Computed values

r2SCAN+rVV10 run on Al,Sc-codoped polar orthorhombic (Pca2_1) Hf₀.₅Zr₀.₅O₂ with Al on 3.12% and Sc on 3.12% of the cation sites and compensating vacancies on 1.56% of the O sites, fully relaxed Hf₁₅Zr₁₅AlScO₆₃ supercell, one special quasi-random structure finished: mean anion polar displacement (fluorite reference) = 0.251 Å
r2SCAN+rVV10 run on vacancy-compensated Tb-doped Pca2₁ HfO₂, Tb on 12.5% of cation sites and vacancies on 3.12% of O sites, fully relaxed Hf₂₈Tb₄O₆₂ supercell, one special quasi-random structure finished: mean anion polar displacement (fluorite reference) = 0.243 Å